When gallium orthophosphate (I4̄, No. 82) (+3.6% uniaxial strain along [110], other dimensions held) is calculated with r²SCAN, the mean electron effective mass is 0.56 m_e.
We ran PBE+D3 on MgHgI₄ (P4̄m2, No. 115) and found that its mean electron effective mass is 0.35 m_e.
We ran GFN1-xTB (tight binding) on GeSi₅N₈ (Pm, No. 6) (+2.4% biaxial strain in the (010) plane, other dimensions held) and found that its mean electron effective mass is 0.90 m_e.
We ran GGA-PBEsol on InGa₂AlO₆ (R3, No. 146) (+1.2% biaxial strain in the (0001) plane) and found that its mean electron effective mass is 0.23 m_e.
When NiSnP₂O₈ (C2/m, No. 12) is calculated with DFT-LDA (remark: doubtful), the mean electron effective mass is 2.73 m_e.
We ran r²SCAN on ZnMgSeTe (P3m1, No. 156) and found that its mean electron effective mass is 0.15 m_e.
We ran GFN1-xTB (tight binding) on AlB₃N₄ (P3m1, No. 156) (-1% biaxial strain in the (11-20) plane) (remark: doubtful) and found that its mean electron effective mass is 2.10 m_e.
We ran PBEsol+D3(BJ) on SrGa₂As₂ (P2₁/c, No. 14) and found that its mean electron effective mass is 0.31 m_e.
When HfSi₃O₈ (C222, No. 21) is calculated with mBJ, the mean electron effective mass is 0.52 m_e.
We ran rev-vdW-DF2 on MoSeTe (P3̄m1, No. 164) (-1.2% biaxial strain in the (0001) plane) and found that its mean electron effective mass is 0.53 m_e.
We ran r²SCAN on zinc metastannate (R3c, No. 161) and found that its mean electron effective mass is 0.22 m_e.
We ran GLLB-SC on In2AlN3 (P-3m1) (at 8 GPa) and found that its mean electron effective mass is 0.17 m_e.